DFT results

Crystal & System & Theory & Remark & Result \\
\hline
antiparallel SnS₂ bilayer at the midpoint of the sliding path from AbC AcB to AbC BaC & under 4 GPa of vertical compressive stress, atomic planes lettered upward, capitals mark anions & r2SCAN+rVV10 & not checked against measurements & total energy (enthalpy) minus that of the AbC AcB stacking 51.47 meV per unit cell; interlayer separation measured between the facing planes of atoms 2.742 Å \\
180°-twisted PtS₂ bilayer with AbC CbA stacking & under 2 GPa of vertical compressive stress, atomic planes lettered upward, capitals mark anions & LDA & not checked against measurements & total energy (enthalpy) minus that of the AbC AcB stacking 236.29 meV per unit cell; interlayer separation measured between the facing planes of atoms 3.337 Å \\
an antiparallel bilayer of PtSe2 with its upper layer shifted 5/12 of the cell's long diagonal from AbC CbA stacking & under a vertical pressure of 8 GPa, sites lettered from the bottom, anions in capitals, AbC AcB is at 1/3 & r2SCAN+rVV10 & not checked against measurements & total energy (enthalpy) minus that of the AbC AcB stacking 48.90 meV per unit cell; interlayer separation measured between the facing planes of atoms 2.446 Å; electrostatic potential offset between vacuum plateaus (top minus bottom) 107.5 mV \\